Computed values

Ag8Ir8O27 (space group P-4m2) by r2SCAN -> atomic volume 11.9 Å^3/atom
Bi12PdTa3O27F (space group P1), (001) surface by r2SCAN (remark: may be polar) -> surface formation energy 0.64 J m-2
TaAu$_{2}$CuTe$_{4}$ (space group I222, #23) by r2SCAN+rVV10 -> net spin moment 0.00 Bohr magnetons per atom
Ge$_{5}$O$_{25}$As$_{6}$ (space group P$\bar{3}$1c, #163) by G0W0 with spin-orbit coupling -> calculated electronic band gap 5.91 eV